Simulation summary

With SevenNet-0 (machine-learned potential), we obtain for a neutral In vacancy (site 5 of 7) in In7AlAs8 (R3m) (48-atom cell, from the pure elements) an E_form of 1.87 eV.
Calculations on neutral interstitial O in Hf3TiO8 (hafnium titanium oxide) (P-43m, No. 215) (24-atom supercell, elemental reference states) with PBEsol (remark: doubtful: two programs disagree under PBEsol) yield an E_form of 2.02 eV.
Calculations on a neutral At interstitial in AlSeAt (C2/m) (36-atom cell, from the pure elements) with MS-B86bl (remark: doubtful: it includes the strain energy of another functional's geometry) yield an E_form of 1.37 eV.
With AM05, we obtain for neutral interstitial Cd in Mg2CdZn5O8 (magnesium cadmium zinc oxide) (R3m, No. 160) (48-atom supercell, elemental reference states) (remark: doubtful: it includes the strain energy of another functional's geometry) an E_form of 3.30 eV.
With r2SCAN, we obtain for a neutral vacancy on the Nb sublattice in Ta-Nb-Rh-Co compound Ta2NbRh2Co7 (P4mm, No. 99) (48-atom supercell, elemental reference states) an E_form of 4.13 eV.
With GAM, we obtain for a neutral vacancy on the As sublattice in a sheet of Sb2AsS2 (30-atom supercell, elemental reference states) (remark: doubtful: it includes the strain energy of another functional's geometry) an E_form of 1.36 eV.
Calculations on a neutral Ge-on-Ni antisite (site 4 of 4) in Ni9Ge2As (P4/mmm, No. 123) (48-atom supercell, elemental reference states) with HSE06 (remark: doubtful: it includes the strain energy of another functional's geometry) yield an E_form of 0.81 eV.
With PET-OMAD-S (machine-learned potential), we obtain for neutral interstitial Li in Cd2MgSeTe2 (C2, No. 5) (24-atom supercell, elemental reference states) an E_form of -0.77 eV.
With MACE-MPA-0 (machine-learned potential), we obtain for a neutral vacancy on the Pd sublattice in CePdSb2 (cerium palladium antimonide) (P4/nmm, No. 129) (32-atom supercell, elemental reference states) an E_form of 1.09 eV.
Calculations on a neutral vacancy on the Ti sublattice in LaYTiO5 (lanthanum yttrium titanium oxide) (P1, No. 1) (32-atom supercell, elemental reference states) with r2SCAN yield an E_form of 15.76 eV.
Calculations on a neutral vacancy on the Cu sublattice (site 3 of 6) in Cu-Ga compound Cu11Ga3 (Pm, No. 6) (28-atom cell, Ga-rich growth conditions) with r2SCAN yield an E_form of 0.80 eV.
With r2SCAN+D3(BJ), we obtain for a neutral vacancy on the Te sublattice (next to 3 Pt) in TiPtTe4 (titanium platinum telluride) (P-3m1, No. 164) (24-atom supercell, elemental reference states) an E_form of 1.85 eV.
With PBEsol+SOC, we obtain for a neutral Hf vacancy in HfRuSb (F-43m) (24-atom cell, from the pure elements) an E_form of 2.88 eV.
Calculations on a neutral Ti-on-In antisite in Ti3Au2In (P4/mmm) (24-atom cell, from the pure elements) with PBEsol yield an E_form of 0.40 eV.
Calculations on neutral interstitial F in Ga2In3As4Sb (Cm, No. 8) (30-atom supercell, elemental reference states) with LDA (remark: doubtful: it includes the strain energy of another functional's geometry) yield an E_form of -1.90 eV.
Calculations on a neutral Co-on-Sn antisite (6-fold site) in Co3Sn2 (R-3m) (30-atom cell, Co-rich) with r2SCAN+rVV10 (remark: doubtful: it includes the strain energy of another functional's geometry) yield an E_form of 1.37 eV.
Calculations on a neutral vacancy on the Na sublattice (site 1 of 2) in sodium hexachloromolybdate(III) (P-31c, No. 163) (40-atom supercell, elemental reference states) with r2SCAN+rVV10 (remark: doubtful: the run may have ended in a false, metastable or unconverged electronic or spin state) yield an E_form of 3.81 eV.
Calculations on a neutral vacancy on the Te sublattice in HfSeTe (C2/m, No. 12) (36-atom supercell, elemental reference states) with r2SCAN (remark: doubtful: it includes the strain energy of another functional's geometry) yield an E_form of 2.85 eV.
With BEEF-vdW, we obtain for a neutral In-on-Te antisite (site 2 of 3) in In8Te3Se3S2 (Pm) (32-atom cell, from the pure elements) (remark: doubtful: it includes the strain energy of another functional's geometry) an E_form of 2.04 eV.
Calculations on a neutral P-on-N antisite (site 1 of 2) in Ga7N2P2As3 (P1, No. 1) (28-atom supercell, elemental reference states) with PBEsol yield an E_form of -0.60 eV.
With PBEsol, we obtain for a neutral O interstitial in InAl5As6 (P1) (36-atom cell, from the pure elements) an E_form of -1.66 eV.
With PET-OMat-S (machine-learned potential), we obtain for a neutral Te-on-S antisite (site 6 of 7) in V2Mo2S7Te (P3m1, No. 156) (36-atom supercell, elemental reference states) (remark: doubtful: it includes the strain energy of another functional's geometry) an E_form of 0.91 eV.
With PET-MAD-S 1.6 (machine-learned potential), we obtain for a neutral La-on-Zn antisite (site 2 of 3) in Mg-La-Pt-Zn compound MgLa2Pt3Zn4 (P-4m2, No. 115) (30-atom supercell, elemental reference states) an E_form of 0.80 eV.
With MACE-MPA-0+D3(BJ) (machine-learned potential), we obtain for neutral interstitial Cu in Ga8Te3Se5 (Pm, No. 6) (32-atom supercell, elemental reference states) an E_form of 0.90 eV.